Relaxed structures from a DFT study of Pt on Ga's site in GaP (F-43m)

They can include metastable forms and reference structures, such as a clean host or a free molecule. Learned potentials proposed many of the starting structures, and made any amorphous part.

A periodic cell (Ga127P128Pt, charge +1), relaxed in HSE06:
256
Lattice="-10.9302 10.9302 10.9302 10.9302 -10.9302 10.9302 10.9302 10.9302 -10.9302" pbc="T T T"
P 9.561 9.562 -6.846
Ga 5.462 5.463 -5.461
Ga 8.193 8.193 -5.471
P 6.841 4.104 -4.102
P 12.294 4.113 -4.113
P 4.103 6.842 -4.102
P 9.568 6.838 -4.107
P 6.837 9.569 -4.108
P 4.112 12.295 -4.113
Ga 5.484 2.744 -2.73
Ga 10.93 2.742 -2.739
Ga 16.384 2.738 -2.736
Ga 2.743 5.485 -2.73
Ga 8.205 5.472 -2.735
Ga 13.658 5.474 -2.741
Ga 5.472 8.206 -2.735
Ga 10.932 8.202 -2.737
Ga 2.742 10.93 -2.739
Ga 8.202 10.933 -2.737
Ga 5.473 13.659 -2.741
Ga 2.738 16.384 -2.737
P 6.843 1.371 -1.367
P 12.293 1.373 -1.368
P 9.569 4.107 -1.367
P 15.024 4.103 -1.369
P 4.165 4.166 -1.38
P 1.371 6.844 -1.367
P 12.297 6.836 -1.368
P 6.858 6.859 -1.371
P 4.106 9.57 -1.367
P 9.571 9.572 -1.37
P 1.373 12.293 -1.369
P 6.835 12.297 -1.368
P 4.103 15.024 -1.369
P 1.457 1.459 -1.228
Ga 5.485 0.009 0.003
Ga 10.93 0 -0.002
Ga 8.207 2.74 0.001
Ga 13.655 2.739 0
Ga 2.846 2.847 0.022
Ga 0.009 5.486 0.003
Ga 5.508 5.509 0.008
Ga 10.932 5.473 0.002
Ga 2.74 8.208 0.001
Ga 8.214 8.214 0.005
Ga 5.472 10.932 0.002
Ga 2.738 13.656 0
P 4.13 1.392 1.363
P 9.568 1.37 1.367
P 15.02 1.367 1.364
P 1.391 4.131 1.363
P 6.847 4.112 1.369
P 12.295 4.106 1.371
P 4.111 6.848 1.369
P 9.57 6.84 1.372
P 1.37 9.568 1.368
P 6.839 9.571 1.372
P 4.106 12.296 1.371
P 1.366 15.02 1.364
Ga 5.463 -2.725 2.723
Ga 10.928 -2.739 2.737
Ga 2.714 0.04 2.676
Ga 8.205 0 2.731
Ga 13.655 0 2.731
Ga 19.146 -0.04 2.676
Ga 0.039 2.715 2.677
Ga 5.489 2.748 2.744
Ga 10.931 2.739 2.737
Ga 16.397 2.725 2.723
Ga 2.747 5.49 2.744
Ga 8.208 5.474 2.74
Ga 13.663 5.469 2.739
Ga 0 8.205 2.731
Ga 5.473 8.209 2.74
Ga 10.933 8.202 2.743
Ga -2.74 10.929 2.737
Ga 2.738 10.932 2.737
Ga 8.201 10.934 2.743
Ga -0.001 13.655 2.731
Ga 5.468 13.664 2.739
Ga 2.724 16.397 2.723
Ga -0.04 19.145 2.677
P 6.824 -4.096 4.094
P 12.293 -4.106 4.11
P 4.07 -1.356 4.056
P 9.565 -1.367 4.099
P 15.02 -1.365 4.099
P 1.368 1.369 4.084
P 6.84 1.365 4.099
P 12.294 1.367 4.099
P 17.789 1.356 4.056
P -1.357 4.071 4.057
P 4.104 4.105 4.098
P 9.566 4.106 4.11
P 15.035 4.096 4.094
P -4.096 6.825 4.095
P 1.365 6.84 4.099
P 6.834 6.835 4.105
P 12.298 6.839 4.115
P -1.368 9.566 4.099
P 4.106 9.567 4.11
P 9.567 9.568 4.113
P -4.107 12.293 4.11
P 1.367 12.295 4.1
P 6.838 12.299 4.115
P -1.366 15.02 4.099
P 4.095 15.036 4.095
P 1.356 17.789 4.057
Ga 2.722 -2.723 5.443
Ga 5.449 0.005 5.444
Ga 16.41 -0.005 5.444
Ga -2.723 2.723 5.443
Ga 0.005 5.45 5.444
Ga -0.006 16.41 5.444
Ga 5.461 -5.462 5.462
Ga 10.926 -5.471 5.48
Ga 8.192 -2.729 5.461
Ga 13.658 -2.73 5.468
Ga -0.001 0 5.451
Ga 10.93 0 5.466
Ga 2.736 2.737 5.459
Ga 8.201 2.73 5.468
Ga 13.667 2.729 5.461
Ga -5.462 5.462 5.462
Ga 5.467 5.468 5.469
Ga 10.934 5.471 5.48
Ga -2.73 8.193 5.461
Ga 2.73 8.202 5.468
Ga 8.198 8.199 5.473
Ga -5.472 10.926 5.48
Ga -0.001 10.93 5.466
Ga 5.471 10.934 5.48
Ga -2.731 13.658 5.468
Ga 2.729 13.668 5.461
P 6.828 -6.829 6.837
P 4.09 -4.091 6.816
P 9.561 -4.094 6.832
P 1.363 -1.364 6.82
P 6.817 -1.364 6.817
P 12.296 -1.363 6.833
P -1.365 1.364 6.82
P 4.092 1.362 6.823
P 9.563 1.363 6.833
P -4.091 4.091 6.816
P 1.361 4.093 6.823
P 6.826 4.089 6.828
P 12.298 4.094 6.832
P -6.83 6.829 6.837
P -1.365 6.818 6.817
P 4.088 6.826 6.828
P -4.095 9.562 6.833
P 1.362 9.564 6.833
P -1.364 12.296 6.833
P 4.093 12.299 6.833
P 12.307 -6.836 6.853
P 9.552 6.837 6.854
P 6.837 9.553 6.854
P -6.838 12.308 6.854
Ga 10.942 -8.195 8.237
Ga 8.191 -5.454 8.194
Ga 5.456 -2.728 8.189
Ga 10.927 -2.725 8.199
Ga 2.727 -0.002 8.193
Ga 8.187 0 8.191
Ga -0.003 2.728 8.193
Ga 5.457 2.724 8.195
Ga 10.932 2.725 8.199
Ga 8.186 5.446 8.2
Ga -2.729 5.457 8.189
Ga 2.724 5.458 8.195
Ga -5.455 8.192 8.194
Ga -0.001 8.188 8.191
Ga 5.445 8.187 8.2
Ga 10.918 8.195 8.237
Ga -8.197 10.942 8.238
Ga -2.726 10.928 8.199
Ga 2.725 10.933 8.199
Ga 8.196 10.918 8.238
P 9.572 -6.814 9.567
P 6.826 -4.094 9.561
P 4.094 -1.367 9.562
P 9.556 -1.363 9.562
P 1.358 1.359 9.56
P 6.823 1.361 9.563
P -1.368 4.095 9.562
P 4.071 4.071 9.559
P 9.559 4.086 9.563
P -4.095 6.827 9.561
P 1.36 6.824 9.563
P 6.764 6.764 9.55
P 12.287 6.815 9.567
P -6.816 9.572 9.567
P -1.364 9.557 9.562
P 4.086 9.559 9.563
P 6.814 12.288 9.567
P 9.472 9.472 9.702
Ga 8.211 -8.211 10.884
Ga 5.473 -5.474 10.922
Ga 2.735 -2.736 10.931
Ga 8.191 -2.726 10.93
Ga -0.001 0 10.934
Ga 5.457 -0.002 10.932
Ga 10.93 0 10.928
Ga -2.736 2.736 10.931
Ga 2.715 2.716 10.935
Ga 8.189 2.723 10.931
Ga 5.421 5.421 10.938
Ga 10.92 5.445 10.934
Ga -5.474 5.474 10.922
Ga -0.003 5.458 10.933
Ga -8.212 8.211 10.884
Ga -2.726 8.191 10.93
Ga 2.722 8.19 10.931
Ga 5.444 10.921 10.934
Ga 8.083 8.083 10.952
P 9.65 -9.65 12.198
P -9.651 9.65 12.198
P 6.855 -6.855 12.291
P 4.106 -4.107 12.299
P 9.563 -4.09 12.294
P 1.368 -1.368 12.302
P 6.823 -1.366 12.301
P -1.369 1.369 12.302
P 4.09 1.359 12.302
P 9.559 1.362 12.298
P -4.107 4.107 12.299
P 1.359 4.09 12.302
P 6.818 4.083 12.299
P -1.366 6.824 12.301
P 4.082 6.818 12.299
P 9.538 6.799 12.294
P -6.856 6.855 12.291
P 6.799 9.538 12.293
P -4.091 9.563 12.294
P 1.361 9.56 12.298
Ga 8.205 -5.467 13.653
Ga 5.461 -2.734 13.67
Ga 2.728 -0.004 13.673
Ga -0.004 2.729 13.673
Ga 5.456 2.722 13.671
Ga 8.182 5.44 13.674
Ga -2.734 5.462 13.67
Ga 2.721 5.456 13.67
Ga 5.44 8.182 13.674
P 4.091 -1.368 15.046
P 1.362 1.363 15.044
P -1.369 4.092 15.046
P 4.095 4.095 15.035
P 6.825 6.826 15.028
Ga 2.724 -2.725 16.423
Ga -0.001 0 16.416
Ga -2.726 2.725 16.423
Ga 2.731 2.732 16.403
P 1.352 -1.353 17.811
P -1.353 1.353 17.811
Pt 0 0 21.662

A periodic cell (Ga127P128Pt, net moment 1 μB), relaxed in r2SCAN:
256
Lattice="-10.9039 10.9039 10.9039 10.9039 -10.9039 10.9039 10.9039 10.9039 -10.9039" pbc="T T T"
P 9.461 12.136 -9.461
Ga 10.901 8.255 -8.199
Ga 8.081 10.896 -8.081
P 6.812 6.821 -6.812
P 12.261 6.853 -6.833
P 9.52 9.547 -6.789
P 6.75 12.279 -6.751
Ga 5.453 5.452 -5.453
Ga 10.904 5.475 -5.465
Ga 8.169 8.175 -5.434
Ga 5.41 10.9 -5.41
Ga 10.899 10.903 -5.437
Ga 8.166 13.629 -5.435
P 6.825 4.094 -4.095
P 12.265 4.102 -4.1
P 4.085 6.806 -4.085
P 9.542 6.817 -4.081
P 6.802 9.539 -4.074
P 4.06 12.274 -4.06
P 9.535 12.267 -4.078
Ga 2.725 5.435 -2.725
Ga 8.181 5.451 -2.724
Ga 13.628 5.454 -2.727
Ga 5.443 8.17 -2.717
Ga 10.904 8.181 -2.72
Ga 2.708 10.901 -2.708
Ga 8.169 10.905 -2.718
Ga 5.439 13.639 -2.716
Ga 2.717 16.385 -2.717
P 4.084 4.063 -1.369
P 9.544 4.088 -1.363
P 14.987 4.086 -1.364
P 1.358 6.792 -1.358
P 6.808 6.805 -1.36
P 12.268 6.815 -1.361
P 4.078 9.534 -1.356
P 9.536 9.541 -1.359
P 1.354 12.274 -1.354
P 6.804 12.27 -1.358
P 4.078 15.011 -1.358
P 1.357 17.766 -1.358
Ga 10.904 0.001 0
Ga 16.341 -0.001 0.005
Pt 0.001 0.148 0.001
Ga 2.72 2.659 -0.024
Ga 8.183 2.724 0.001
Ga 13.624 2.724 -0.001
Ga 19.088 2.659 0.023
Ga 0 5.412 0
Ga 5.445 5.434 0
Ga 16.363 5.434 0.001
Ga 10.904 5.452 0
Ga 2.719 8.162 0.001
Ga 8.171 8.174 0.001
Ga 0 10.902 0
Ga 5.441 10.903 0.001
Ga 2.719 13.643 0.003
Ga 8.168 13.636 0.001
Ga 0 16.392 0
P 1.335 -1.239 1.336
P 1.35 4.024 1.35
P 6.824 -1.361 1.366
P 12.263 -1.363 1.368
P 17.693 -1.357 1.383
P 4.107 1.356 1.367
P 9.544 1.364 1.37
P 14.981 1.363 1.368
P 6.82 4.086 1.364
P 12.264 4.088 1.363
P 17.724 4.063 1.369
P -1.359 6.792 1.359
P 4.078 6.793 1.362
P 9.54 6.815 1.361
P 14.999 6.804 1.36
P 1.36 9.533 1.361
P 6.804 9.536 1.361
P -1.355 12.274 1.355
P 4.081 12.272 1.361
P 9.534 12.268 1.36
P 1.359 15.015 1.359
P -1.358 17.766 1.358
Ga 5.456 -2.721 2.728
Ga 10.903 -2.73 2.733
Ga 16.338 -2.729 2.734
Ga 2.745 0.015 2.745
Ga 8.183 -0.001 2.734
Ga 13.622 0.001 2.735
Ga -0.023 2.659 2.72
Ga 5.461 2.724 2.73
Ga 10.903 2.732 2.735
Ga 16.339 2.725 2.738
Ga -2.726 5.435 2.725
Ga 2.711 5.411 2.712
Ga 8.179 5.454 2.727
Ga 13.626 5.451 2.724
Ga 0.001 8.162 2.719
Ga 5.442 8.167 2.722
Ga 10.903 8.181 2.72
Ga -2.708 10.901 2.708
Ga 2.72 10.904 2.72
Ga 8.169 10.902 2.72
Ga 0.002 13.643 2.719
Ga 5.443 13.638 2.721
Ga -2.718 16.385 2.718
Ga 2.72 16.381 2.721
P 6.816 -4.089 4.091
P 4.1 -1.363 4.101
P 9.543 -1.368 4.099
P 14.978 -1.365 4.102
P 1.366 1.356 4.108
P 6.823 1.365 4.098
P 12.262 1.366 4.1
P -1.37 4.063 4.084
P 4.09 4.08 4.091
P 9.543 4.102 4.1
P 14.982 4.094 4.096
P -4.085 6.806 4.085
P 1.362 6.793 4.078
P 6.813 6.815 4.088
P 12.265 6.817 4.082
P -1.357 9.534 4.079
P 4.081 9.536 4.081
P 9.538 9.542 4.08
P -4.061 12.274 4.06
P 1.36 12.272 4.081
P 6.806 12.269 4.081
P -1.359 15.011 4.078
P 4.082 15.007 4.082
Ga -0.001 5.434 5.445
Ga -2.717 8.17 5.444
Ga 2.721 8.167 5.442
Ga 8.176 8.183 5.448
Ga -5.41 10.9 5.41
Ga 0.001 10.903 5.442
Ga 5.441 10.907 5.442
Ga -2.716 13.639 5.44
Ga 2.721 13.638 5.443
Ga 8.174 13.628 5.443
Ga 5.452 -5.452 5.453
Ga 2.728 -2.721 5.456
Ga 8.182 -2.737 5.462
Ga 13.621 -2.734 5.461
Ga 5.462 0.003 5.463
Ga 10.902 -0.001 5.462
Ga 2.729 2.724 5.462
Ga 8.183 2.734 5.461
Ga 13.619 2.735 5.464
Ga -5.453 5.452 5.453
Ga 5.451 5.452 5.451
Ga 10.903 5.475 5.466
P 4.09 -4.089 6.816
P 9.541 -4.111 6.826
P 1.366 -1.361 6.824
P 6.822 -1.368 6.823
P 12.26 -1.37 6.825
P 4.097 1.365 6.824
P 9.543 1.368 6.823
P -4.096 4.094 6.826
P 1.364 4.086 6.82
P 6.821 4.103 6.822
P 12.262 4.108 6.826
P -6.812 6.821 6.812
P -1.36 6.804 6.808
P 4.087 6.815 6.813
P 9.546 6.854 6.833
P -4.075 9.539 6.802
P 1.361 9.536 6.805
P 6.803 9.541 6.804
P -6.751 12.279 6.751
P -1.358 12.27 6.804
P 4.08 12.269 6.807
P 9.537 12.26 6.797
P 6.813 14.984 6.813
Ga -8.081 10.896 8.081
Ga 8.192 -5.493 8.192
Ga 5.462 -2.737 8.183
Ga 10.902 -2.742 8.185
Ga 2.734 -0.001 8.184
Ga 8.184 0 8.184
Ga 0 2.724 8.184
Ga 5.46 2.734 8.183
Ga 10.901 2.739 8.185
Ga -2.724 5.451 8.181
Ga 2.727 5.454 8.179
Ga 8.183 5.477 8.183
Ga -5.435 8.175 8.17
Ga 0 8.174 8.171
Ga 5.448 8.183 8.176
Ga 10.905 8.255 8.2
Ga -2.719 10.905 8.169
Ga 2.72 10.902 8.17
Ga 8.16 10.918 8.16
Ga -5.436 13.629 8.166
Ga 0 13.635 8.169
Ga 5.442 13.628 8.175
P 6.826 -4.111 9.542
P 4.099 -1.368 9.543
P 9.543 -1.371 9.544
P 1.369 1.364 9.544
P 6.823 1.368 9.543
P -1.364 4.088 9.544
P 4.099 4.102 9.543
P 9.544 4.111 9.545
P -4.082 6.817 9.542
P 1.361 6.815 9.54
P 6.833 6.853 9.547
P -6.79 9.548 9.521
P -1.36 9.541 9.536
P 4.08 9.543 9.538
P -9.46 12.137 9.46
P -4.078 12.267 9.536
P 1.36 12.268 9.535
P 6.797 12.26 9.537
P 9.554 -6.88 9.554
P 9.569 9.665 9.57
Ga 2.733 -2.73 10.904
Ga 8.184 -2.742 10.903
Ga 0 0.001 10.904
Ga 5.462 -0.001 10.903
Ga 2.735 2.732 10.903
Ga 8.185 2.739 10.902
Ga -5.466 5.475 10.905
Ga 0 5.452 10.904
Ga 5.465 5.475 10.903
Ga -2.721 8.181 10.905
Ga 2.72 8.181 10.903
Ga -8.2 8.255 10.902
Ga 8.199 8.255 10.906
Ga -5.438 10.903 10.899
P 1.367 -1.363 12.263
P 6.825 -1.37 12.26
P 4.099 1.366 12.262
P -4.1 4.102 12.265
P 1.363 4.088 12.264
P 6.825 4.107 12.262
P -1.361 6.815 12.268
P 4.081 6.817 12.266
P -6.834 6.854 12.262
Ga 5.46 -2.734 13.621
Ga 2.735 0.001 13.622
Ga -0.001 2.724 13.624
Ga 5.464 2.735 13.62
Ga -2.727 5.454 13.629
Ga 2.723 5.451 13.627
P 4.101 -1.365 14.979
P 1.368 1.363 14.982
P -1.365 4.086 14.988
P 4.095 4.094 14.982
P 1.36 6.805 15
Ga 2.734 -2.729 16.339
Ga 0.004 -0.001 16.341
Ga 2.737 2.725 16.339
Ga 0 5.434 16.363
P 1.383 -1.356 17.693
P 1.369 4.063 17.724
Ga 0.023 2.659 19.087

A periodic cell (Ga127P128Pt, net moment 1 μB), relaxed in HSE06:
256
Lattice="-10.9302 10.9302 10.9302 10.9302 -10.9302 10.9302 10.9302 10.9302 -10.9302" pbc="T T T"
P 9.475 12.154 -9.476
Ga 10.924 8.279 -8.222
Ga 8.092 10.911 -8.092
P 12.289 6.874 -6.853
P 6.827 6.837 -6.827
P 9.542 9.568 -6.801
P 6.765 12.308 -6.766
Ga 5.465 5.464 -5.466
Ga 10.931 5.49 -5.48
Ga 5.464 16.394 -5.464
Ga 8.188 8.191 -5.445
Ga 5.422 10.925 -5.422
Ga 10.925 10.929 -5.448
Ga 8.186 13.661 -5.448
P 12.294 4.112 -4.111
P 4.094 6.821 -4.094
P 9.565 6.832 -4.09
P 6.817 9.561 -4.083
P 4.069 12.303 -4.07
P 9.558 12.296 -4.086
P 6.824 15.033 -4.088
Ga 2.731 5.446 -2.732
Ga 8.2 5.463 -2.729
Ga 13.661 5.467 -2.734
Ga 5.455 8.188 -2.723
Ga 10.93 8.2 -2.726
Ga 2.714 10.926 -2.714
Ga 8.188 10.931 -2.724
Ga 5.452 13.671 -2.722
Ga 2.724 16.424 -2.724
P 4.092 4.07 -1.372
P 9.567 4.097 -1.366
P 15.023 4.096 -1.368
P 1.361 6.806 -1.361
P 6.823 6.819 -1.363
P 12.297 6.831 -1.364
P 4.087 9.556 -1.359
P 9.558 9.563 -1.362
P 1.357 12.303 -1.357
P 6.819 12.299 -1.361
P 4.087 15.048 -1.361
P 1.361 17.809 -1.361
Ga 10.93 0.001 0
Ga 16.378 -0.002 0.005
Pt 0 0.171 0.001
Ga 2.727 2.661 -0.024
Ga 8.204 2.73 0.002
Ga 13.656 2.73 -0.001
Ga 19.133 2.661 0.024
Ga -0.001 5.422 0
Ga 5.456 5.445 0
Ga 16.403 5.445 0.001
Ga 10.93 5.465 0
Ga 2.725 8.18 0.002
Ga 8.19 8.193 0.001
Ga -0.001 10.927 0
Ga 5.454 10.928 0.002
Ga 2.725 13.675 0.003
Ga 8.187 13.669 0.001
Ga -0.001 16.431 0
P 1.332 -1.231 1.333
P 6.84 -1.365 1.37
P 12.292 -1.367 1.372
P 17.731 -1.362 1.388
P 4.119 1.359 1.37
P 9.567 1.367 1.374
P 15.016 1.366 1.372
P 1.352 4.029 1.353
P 6.837 4.096 1.368
P 12.293 4.097 1.367
P 17.767 4.07 1.372
P -1.362 6.806 1.362
P 4.087 6.807 1.366
P 9.562 6.831 1.364
P 15.036 6.819 1.363
P 1.363 9.555 1.364
P 6.82 9.558 1.365
P -1.358 12.303 1.358
P 4.09 12.301 1.364
P 9.556 12.297 1.363
P 1.362 15.051 1.363
P -1.362 17.809 1.361
Ga 5.468 -2.727 2.734
Ga 10.929 -2.737 2.74
Ga 16.375 -2.739 2.742
Ga 8.203 -0.002 2.742
Ga 13.654 0 2.742
Ga -0.025 2.661 2.727
Ga 5.475 2.731 2.737
Ga 10.929 2.738 2.743
Ga 16.378 2.731 2.744
Ga -2.732 5.446 2.732
Ga 2.717 5.421 2.718
Ga 8.199 5.467 2.734
Ga 13.659 5.463 2.73
Ga 0.001 8.18 2.726
Ga 5.454 8.185 2.729
Ga 10.929 8.2 2.726
Ga -2.715 10.926 2.715
Ga 2.726 10.929 2.727
Ga 8.188 10.928 2.727
Ga 0.002 13.675 2.725
Ga 5.455 13.671 2.728
Ga -2.725 16.424 2.725
Ga 2.726 16.423 2.727
Ga 2.75 0.019 2.751
P 6.831 -4.099 4.1
P 4.107 -1.365 4.108
P 9.565 -1.373 4.11
P 15.013 -1.37 4.113
P 1.369 1.359 4.12
P 6.84 1.368 4.108
P 12.291 1.369 4.11
P -1.373 4.07 4.093
P 4.101 4.09 4.101
P 9.566 4.112 4.112
P 15.018 4.102 4.105
P -4.095 6.821 4.095
P 1.366 6.807 4.087
P 6.83 6.831 4.099
P 12.295 6.832 4.09
P -1.36 9.556 4.088
P 4.091 9.558 4.092
P 9.56 9.565 4.089
P -4.07 12.303 4.07
P 1.364 12.301 4.091
P 6.822 12.299 4.09
P -1.362 15.048 4.088
P 4.091 15.044 4.092
Ga -5.423 10.925 5.422
Ga 5.465 -5.465 5.466
Ga 2.733 -2.727 5.468
Ga 8.201 -2.745 5.476
Ga 13.653 -2.742 5.474
Ga 5.474 0.003 5.475
Ga 10.928 -0.002 5.476
Ga 2.736 2.731 5.476
Ga 8.202 2.741 5.475
Ga 13.651 2.741 5.478
Ga -0.001 5.445 5.457
Ga 5.464 5.465 5.465
Ga 10.929 5.49 5.481
Ga -2.724 8.188 5.456
Ga 2.728 8.185 5.455
Ga 8.196 8.204 5.462
Ga 0.001 10.928 5.454
Ga 5.455 10.933 5.456
Ga -2.722 13.671 5.453
Ga 2.727 13.671 5.456
Ga 8.193 13.661 5.455
P 4.099 -4.099 6.832
P 9.564 -4.123 6.843
P 1.369 -1.365 6.841
P 6.838 -1.372 6.839
P 12.289 -1.375 6.843
P 4.107 1.368 6.841
P 9.566 1.371 6.84
P 1.367 4.096 6.838
P 6.838 4.114 6.839
P 12.291 4.117 6.843
P -6.828 6.837 6.828
P -1.364 6.819 6.824
P 4.098 6.831 6.83
P -4.084 9.561 6.818
P 1.364 9.558 6.821
P 6.822 9.565 6.823
P -6.766 12.308 6.766
P -1.361 12.299 6.82
P 4.089 12.299 6.823
P 9.56 12.289 6.811
P -4.089 15.033 6.825
P 6.829 15.02 6.829
P 9.57 6.874 6.853
Ga -8.093 10.911 8.092
Ga 8.212 -5.509 8.213
Ga 10.928 -2.75 8.205
Ga 5.475 -2.745 8.202
Ga 2.741 -0.002 8.204
Ga 8.203 -0.001 8.204
Ga 0.001 2.73 8.204
Ga 5.474 2.741 8.203
Ga 10.927 2.745 8.205
Ga -2.73 5.463 8.201
Ga 2.734 5.467 8.2
Ga 8.203 5.492 8.204
Ga -5.446 8.192 8.189
Ga 0 8.193 8.19
Ga 5.461 8.203 8.197
Ga 10.934 8.279 8.222
Ga -2.725 10.931 8.188
Ga 2.726 10.928 8.189
Ga 8.179 10.949 8.18
Ga -5.449 13.661 8.187
Ga 0.001 13.669 8.188
Ga 5.454 13.661 8.194
P -6.802 9.568 9.543
P -9.476 12.155 9.476
P 9.577 -6.901 9.578
P 6.842 -4.123 9.564
P 4.109 -1.373 9.566
P 9.566 -1.375 9.567
P 1.373 1.367 9.568
P 6.839 1.371 9.566
P -1.367 4.097 9.568
P 4.111 4.112 9.567
P 9.567 4.121 9.568
P -4.091 6.832 9.565
P 1.364 6.831 9.563
P 6.853 6.874 9.571
P -1.363 9.563 9.559
P 4.089 9.565 9.561
P 9.597 9.7 9.599
P -4.087 12.296 9.559
P 1.362 12.297 9.557
P 6.81 12.289 9.561
Ga 8.204 -2.75 10.929
Ga 2.739 -2.738 10.93
Ga -0.001 0.001 10.93
Ga 5.475 -0.002 10.929
Ga 2.742 2.738 10.929
Ga 8.205 2.745 10.928
Ga -5.481 5.49 10.932
Ga -0.001 5.465 10.93
Ga 5.48 5.49 10.929
Ga -2.727 8.2 10.931
Ga 2.726 8.2 10.93
Ga -8.223 8.279 10.925
Ga 8.221 8.279 10.935
Ga -5.449 10.929 10.926
P 1.371 -1.367 12.293
P 6.842 -1.375 12.29
P 4.11 1.369 12.291
P -4.112 4.112 12.294
P 1.366 4.097 12.293
P 6.842 4.117 12.292
P -1.365 6.831 12.298
P 4.09 6.832 12.295
P -6.854 6.874 12.29
Ga 5.474 -2.742 13.654
Ga 2.741 0 13.654
Ga -0.002 2.73 13.657
Ga 5.477 2.741 13.652
Ga -2.735 5.467 13.661
Ga 2.729 5.463 13.66
P 4.112 -1.37 15.014
P 1.371 1.366 15.017
P -1.369 4.096 15.023
P 4.105 4.102 15.019
P 1.362 6.819 15.037
Ga 2.741 -2.739 16.376
Ga 0.004 -0.002 16.379
Ga 2.743 2.731 16.378
Ga 0 5.445 16.404
P 1.387 -1.362 17.732
P 1.371 4.07 17.768
Ga 0.024 2.661 19.134
